* tetragonal BaO2, (001) slab, 3.5 Å thick film: PBE conduction band minimum below the vacuum level 1.5 eV
* Al3BiAsSb (P3m1, No. 156), (11-20) slab, 8.6 Å thick film: HSE06 conduction band minimum below the vacuum level 3.8 eV